DFT results

SbI3Cl8 in P-1, no. 2 by r2SCAN+rVV10 → average Bader volume per Sb atom 12.4 Å^3, average Bader volume per I atom 37.2 Å^3, average Bader volume per Cl atom 30.3 Å^3
LiEu4(CN2)3I3 in P63/mmc by HSE → calculated smallest valence-to-conduction band separation at the same k-point 2.23 eV
Sc5CoPd4 in P4/mmm by r²SCAN → average Bader volume per Sc atom 10.9 Å^3, average Bader volume per Co atom 21.5 Å^3, average Bader volume per Pd atom 24.6 Å^3
HfAu4In in C2/m, no. 12 by r²SCAN → maximum ρλ over the transport axes 44.7 ×10⁻¹⁶ Ω m²
Zr5Ti7O24 in Pc by r2SCAN with spin–orbit coupling → VB spin splitting 0.00 meV, conduction-band spin splitting 0.00 meV
NH4MnAs3S6 in R3, no. 146 by r²SCAN → shear modulus 12.5 GPa, modulus of elasticity 31.4 GPa, Poisson's ratio ν 0.26, mass density 2.96 g cm⁻³, K 19.8 GPa, universal anisotropic index 1.5
Na2PSeS2 in C2/m, no. 12 by r2SCAN with spin–orbit coupling → r2SCAN gap with SOC 2.91 eV
C9H6Cl4N4O2 in P-1, no. 2 by r2SCAN+rVV10 → E_form -0.27 eV atom⁻¹
Zr5S2 in C2/c by r²SCAN → K_0 125 GPa
Cs2Rb4Au2O in I4/mmm by r²SCAN → color coordinate L* 26, colour parameter a* -14, color parameter b* -17, C* value in CIELAB color space 22
NaTlUF6 in P-31c by HSE → calculated band gap 3.54 eV
Zr2CrIr2CuAl2 in P-4m2, no. 115 by r²SCAN → calculated full band gap of the gapped spin channel 0.37 eV